Crystal	Method	First-electron trap depth [eV]	Effective Hubbard U of the defect [eV]	Eb [eV]
defect complex of a threefold-coordinated vacancy and an adjacent magnesium impurity in HfO2 at Δμ(O) = −3 eV	hybrid DFT (HSE06)	1.30	0.684	1.83